First-principles data

compound, case, method, remark, result
amorphous InGaZnO4, "reaction Ga-O + HF → Ga-F + H-O of one molecule with one Ga-O bond, at one 1.9 Å bond picked as typical, with the attacked Ga bonded to 5 O, and the leaving O to 1 Ga and 3 In at angles of 95°, 97° and 134° to the bond", r²SCAN+rVV10, a learned potential made the glass; other bonds change too; the molecule falls apart with no barrier; the attacked bond doesn't fully break, change in zero-point energy on reaction (from the free molecule and the empty glass) 0.09 eV
OH-terminated amorphous SiO2 (4.1 OH nm⁻²), "reaction O-H* + HfCpCl3 → O-Hf(C5H5)Cl2* + HCl (HfCpCl3 = trichloro(cyclopentadienyl)hafnium) at a full inhibitor layer of (dimethylamino)trimethylsilane (bound by SiMe3(NMe2) + H* → SiC3H9* + C2H7N; 2.8 per nm²), less one molecule per cell,, lateral cell area: 1.45 nm²", ωB97M-V//r²SCAN+rVV10, not checked against measurements; one patch of a glass that a learned potential made; the slab has a lower form, "ETS relative to the separated reactants -0.05 eV; activation energy from the adsorbed state 0.79 eV; ΔETS = ETS(with inhibitor) − ETS(without inhibitor), best site on each surface 0.29 eV; energy of the adsorbed products relative to the separated reactants -0.30 eV; reaction energy from the separated reactants to the separated products -0.10 eV"